formula  space group  system  method  calculated E_gap [eV]
C6 Si5 Zr1  #156  -  WC  0.89
Al1 Ga5 Sb6  #8  -  PBEsol  0.16
Al2 As1 P1  #160  -  HSE06  2.04
Ba1 Ca1 O8 W2  #82  on the lattice of BaSrW2O8  PBEsol  4.19